DFT results

Task: estimate the r2SCAN+U result for CoK₂RbO₄ (I-42m).
Answer: average spin moment per Co atom including induced moments 4 μB

Task: estimate the r2SCAN+U result for CaCoP2O7 (P-1).
Answer: average spin moment per Co atom including induced moments 3 μB

Task: estimate the r2SCAN+U+rVV10 result for CoSb2F12 (P-1).
Answer: average spin moment per Co atom including induced moments 3 μB

Q: What does r2SCAN+U give for CoMgF₆ (R-3)?
A: The average spin moment per Co atom including induced moments is 1 μB.

Q: What does DFT (r2SCAN) give for InPd₂Y₅ (I4/mcm)?
A: The average spin moment per In atom including induced moments is 0.08 μB.

Task: estimate the r2SCAN+U result for VMnBiO₅ (P-1).
Answer: average spin moment per Mn atom including induced moments 5 μB

Q: What does DFT (r2SCAN) give for FeCa₂SbO₆ (I4/m)?
A: The average spin moment per Fe atom including induced moments is 4.93 μB.

Task: estimate the DFT (r2SCAN) result for TcOCl₂ (C2/m) (remark: With all its spins parallel, the crystal lies 16 meV per spin above this order in r2SCAN+rVV10, which is far less than in the model. So its spins don't follow the model, and none of these values can be relied on).
Answer: average spin moment per Tc atom including induced moments 1.03 μB

Task: estimate the r2SCAN+rVV10 result for Tl2ReI2Br4 (C2/m).
Answer: average spin moment per Re atom including induced moments 3 μB

Task: estimate the DFT (r2SCAN) result for Sr2YNi2AlO7 (Ima2).
Answer: average spin moment per Ni atom including induced moments 1.87 μB

Q: What does r2SCAN+U give for Ca2HfWO6 (P21/c)?
A: The average spin moment per W atom including induced moments is 2 μB.

Task: estimate the DFT (r2SCAN) result for CaGe₂NbO₇ (C2).
Answer: average spin moment per Nb atom including induced moments 1 μB

Task: estimate the DFT (r2SCAN) result for A-site-ordered spinel Cr₄FeLiO₈.
Answer: average spin moment per Fe atom including induced moments 4.65 μB and average spin moment per Cr atom including induced moments 2.85 μB

Q: What does r2SCAN+U give for TaTiBa₂O₆ (Immm)?
A: The average spin moment per Ti atom including induced moments is 1 μB.

Q: What does r2SCAN+rVV10 give for GdRbSiS₄ (Pnma)?
A: The average spin moment per Gd atom including induced moments is 7 μB.

Q: What does r2SCAN+U give for cubic perovskite potassium nickel trifluoride?
A: The average spin moment per Ni atom including induced moments is 2 μB.

Q: What does r2SCAN+U give for AgCuSe₂O₈ (P-1)?
A: The average spin moment per Ag atom including induced moments is 1 μB and the average spin moment per Cu atom including induced moments is 1 μB.

Q: What does DFT (r2SCAN) give for Rb3CoO2 (Pnma)?
A: The average spin moment per Co atom including induced moments is 2 μB.

Task: estimate the DFT (r2SCAN) result for Mn₂Cd₃Te₅ (I-4m2).
Answer: average spin moment per Mn atom including induced moments 4.89 μB

Task: estimate the r2SCAN+U result for MnRaP₂O₇ (P-1).
Answer: average spin moment per Mn atom including induced moments 5 μB

Q: What does DFT (r2SCAN) give for NbBa₃F₁₀ (Cmcm)?
A: The average spin moment per Nb atom including induced moments is 1 μB.

Q: What does r2SCAN+U give for TcMnBaO₆ (P312)?
A: The average spin moment per Mn atom including induced moments is 3 μB and the average spin moment per Tc atom including induced moments is 1 μB.

Q: What does DFT (r2SCAN) give for FeB4 (Pnnm)?
A: The average spin moment per Fe atom including induced moments is 0.19 μB.

Q: What does r2SCAN+rVV10 give for NH4NiMoSe4 (P1)?
A: The average spin moment per Ni atom including induced moments is 1 μB.